Formula  System  Theory  Remark  Result
H-saturated Si(100)-2×1 (two H per dimer, one on each Si)  reaction Si-H* + Al2Me6 → Si-Al2Me5* + CH4 (ligand exchange on a hydrogen-ended surface), 1.18 nm² cell  r2SCAN+rVV10  its k-points omit Γ, so the gap may be too wide  ε_HOMO of the starting slab relative to the vacuum level -5.26 eV; slab LUMO energy relative to vacuum before the reaction step -3.56 eV; slab HOMO energy vs. vacuum after reaction (any gas-phase product removed) -4.91 eV
hydroxylated (001) face of monoclinic-phase HfO2 bearing 7.6 bridging OH groups per square nanometer  N atom (in C12H29N3Ta; bonded to 2 C and Ta) of the adsorbed product of the step O-H* + Ta(NtBu)(NEt2)3 → O-Ta(NtBu)(NEt2)2* + HNEt2, coverage 0.95 per nm²  PBEsol ΔSCF on r2SCAN+rVV10 geometries  its lab check passed, but had no case like this; the product may have lower forms  N 1s binding energy (referenced to the vacuum level of the adsorbate-free surface, calibrated to one measured line) 402.73 eV
gaseous Hf(NEt2)  name: (diethylamido)hafnium  binary-encounter-Bethe (BEB) theory on Hartree-Fock orbitals with an ωB97M-V threshold  not checked against measurements  Maxwellian electron-impact ionization rate coefficient at T_e = 2 eV 3.9e-15 m³/s; Maxwellian electron-impact ionization rate coefficient at T_e = 3 eV 1.5e-14 m³/s
baddeleyite (zirconia)  point defect O_i, net spin 1 μB at charge +1 and 0 μB at charge 0  DD-r2SCAN  one charge is never the lowest (negative U)  (+/0) level relative to the valence band maximum 1.30 eV; (+/0) level's depth below the conduction band minimum 4.71 eV